crystal & space group & system & method & remark & substitution energy [eV] \\
\hline
Sn3GeSi2 & Cm, no. 8 & Pb at the Sn position (site 2 of 6), 1 in 18 & HSE06 & - & 0.55 \\
c-trizirconium tetranitride & - & Pb at the Zr position, 1 in 12 & LDA & doubtful: it includes the strain energy of another functional's geometry & 7.82 \\
SrAg2S2 & Fddd, no. 70 & Na at the Sr position, 1 in 6 & r²SCAN+rVV10 & - & 3.58 \\
Ba5P4 & Cmce, no. 64 & La at the Ba position (14-fold site), 1 in 20 & HSE06 & - & 0.18 \\
rhombohedral yttrium oxide chloride & - & Br at the Cl position, 1 in 8 & r²SCAN+D3(BJ) & - & 0.47 \\
LiAlP2S6 & - & Te at the P position in a sheet, 1 in 8 & SevenNet-l3i5+D3(BJ) (machine-learned potential) & - & 2.28 \\
Mg2AgInSe4 & I-42m, no. 121 & Si at the In position, 1 in 5 & PBEsol & - & 1.55 \\
AsS & C2/m & Br substituting for S, 1 in 24 & HSE06+D3(BJ) & - & 1.37 \\
Ta2Nb2Mn & I4/mmm & W substituting for Ta, 1 in 10 & vdW-DF-cx & doubtful: it includes the strain energy of another functional's geometry & 0.30 \\
Ta3Ni & Pm-3n, no. 223 & Hf at the Ta position, 1 in 24 & WC & doubtful: it includes the strain energy of another functional's geometry & -0.08 \\
Ge9Si7 & Cm & In substituting for Ge (site 8 of 9), 1 in 18 & r²SCAN+SOC & doubtful: it includes the strain energy of another functional's geometry & 0.85 \\
SnPtSe4 & C2/m & Bi substituting for Se (next to 2 Pt and 1 Sn), 1 in 24 & r²SCAN+D3(BJ) & - & 1.07 \\
Rb4CdP2 & R-3m & Si substituting for P, 1 in 8 & r2SCAN & - & 2.23 \\
Sr2Ca2Au & C2/m, no. 12 & Y at the Sr position, 1 in 12 & PBEsol & doubtful: the cells may differ in a second way, such as a distortion that only some of them made, so their differences needn't come from the stated change & 0.41 \\
B-diniobium pentoxide & - & vanadium at the Nb position, 1 in 8 & r²SCAN+D3(BJ)-ATM & - & 1.78 \\
γ-molybdenum monocarbide & P-6m2, no. 187 & Mg at the Mo position, 1 in 18 & SCAN+rVV10 & doubtful: it includes the strain energy of another functional's geometry & 3.50 \\
Y2AuCuSi2 & P-6m2, no. 187 & Pt at the Cu position, 1 in 4 & r2SCAN & - & -1.75 \\
ScNbPd6 & P4/mmm & Ni substituting for Pd (next to 4 Nb and 8 Pd), 1 in 24 & r2SCAN & - & 0.41 \\
Zr3SSe5 & P3m1, no. 156 & Nb at the Zr position (site 1 of 3), 1 in 12 & SevenNet-0+D3(BJ) (machine-learned potential) & - & 1.96 \\
Sn3Sb4 & C2/m & Bi substituting for Sn (site 1 of 3), 1 in 18 & PET-OMat-S (machine-learned potential) & - & 0.20 \\
Sr2Al3Sn & R-3m, no. 166 & Na at the Sr position, 1 in 8 & optB88-vdW & doubtful: it includes the strain energy of another functional's geometry & 1.10 \\
tetragonal perovskite barium metatitanate & - & Y at the Ba position, 1 in 8 & r2SCAN & - & -0.32 \\
YCu3Al2 & Cmcm, no. 63 & Zr at the Y position, 1 in 4 & r2SCAN & - & 0.78 \\
La3NiInS7 & P63, no. 173 & Cl at the S position (site 1 of 3), 1 in 14 & LDA & not the ground state; doubtful: it includes the strain energy of another functional's geometry & -0.36 \\